Task: estimate the r2SCAN result for La2InSi (space group Amm2).
Answer: E_f -0.70 eV atom⁻¹

Task: estimate the r²SCAN+rVV10 result for barium palladium telluride (BaPd2Te4) (space group P21/m, #11).
Answer: E_f -0.78 eV atom⁻¹

Task: estimate the r²SCAN+rVV10 result for C11H14N2O4 (space group P21, #4).
Answer: E_f -0.24 eV atom⁻¹

Q: What does r2SCAN give for Ra2YbSbO6 (space group Fm-3m, #225)?
A: The E_f is -2.77 eV atom⁻¹.

Q: What does r2SCAN give for Heusler Au2MnAl?
A: The E_f is -0.37 eV atom⁻¹.

Q: What does r2SCAN give for Ca3Mg2Cu7 (space group R-3m)?
A: The E_f is -0.06 eV atom⁻¹.

Q: What does r2SCAN give for potassium neptunium fluoride (K2NpF8) (space group I4/mmm, #139)?
A: The E_f is -3.21 eV atom⁻¹.

Q: What does r2SCAN give for intermetallic Ta2RhPt (space group I4/mmm, #139)?
A: The E_f is -0.63 eV atom⁻¹.

Q: What does r2SCAN give for copper iron selenide (Cu4FeSe4) (space group I-42m, #121)?
A: The E_f is -0.27 eV atom⁻¹.

Task: estimate the r2SCAN result for intermetallic Co2AuAl3 (space group P4/mmm, #123).
Answer: E_f -0.44 eV atom⁻¹

Task: estimate the r2SCAN result for niobium nickel boride (Nb2Ni3B2) (space group Cmmm, #65).
Answer: E_f -0.45 eV atom⁻¹

Q: What does r2SCAN give for NaLi3(NO3)4 (space group R32)?
A: The E_f is -1.01 eV atom⁻¹.